Crystal & Symmetry & System & Functional & Remark & Result \\
\hline
Li2FeO3 & Cmc2_1 & +2% biaxial strain in the (100) plane & PBEsol & - & largest spin moment on one atom 2.689 μB; energy relative to the unstrained cell 3.659 meV/atom; mean in-plane stress, positive in tension 3.125 GPa \\
Ni2ReO6 & P4_2/mnm & - & r²SCAN & - & largest spin moment on one atom 1.370 μB \\
NiVO3F & P21/m & - & PBE+U & - & largest spin moment on one atom 1.790 μB \\
TiCoAl2 & Fm-3m & at 4.5 GPa & PBE & doubtful & largest spin moment on one atom 0.002 μB \\
chromium(III) chloride (CrCl3) & - & nanosheet & PW91 & - & largest spin moment on one atom 2.725 μB \\
MnNbCl6 & P-31m & - & PBE & - & largest spin moment on one atom 4.490 μB \\
chromium sulfide bromide (CrSBr) & - & nanosheet, +2.4% uniaxial strain in its plane, at right angles to a shortest lattice vector & WC & - & largest spin moment on one atom 3.263 μB \\
Cu2CrF5 & C2/c & - & PBE+U & - & largest spin moment on one atom 3.010 μB \\